Calculated properties

* clean W(110) surface, reaction [C6H5N]H* + SiH2(NEt2)2 → [C6H5N]SiH2(NEt2)* + HNEt2 (SiH2(NEt2)2 = bis(diethylamino)silane) at a full inhibitor layer of aniline (bound by aniline → C6H6N* + ½ H2; 2.7 per nm²), 1.48 nm² periodic slab, gas held at 10 Pa: transition-state theory on optB88-vdW//r²SCAN+rVV10 (remark: not checked against measurements; an unconfirmed saddle; the separated products may be too high; with estimated vibrations) log10 of the net rate per site in s⁻¹, ignoring competing reactions (150 °C) -12.7, log10 of the net rate per site in s⁻¹, ignoring competing reactions (250 °C) -10.8, log10 of the net rate per site in s⁻¹, ignoring competing reactions (350 °C) -9.5